crystal & symmetry & case & theory & remark & energy relative to the Cm order with 100% unlike pairs [meV/atom] \\
\hline
SnZnAg2S3Te & Cm, No. 8 & Cm configuration, 67% heteroatomic pairs & DFT (LDA) & doubtful: it includes the strain energy of another functional's geometry & 24.67 \\
TaAgLi2SeS3 & Cc, No. 9 & - & TM & doubtful: it includes the strain energy of another functional's geometry & 146.0 \\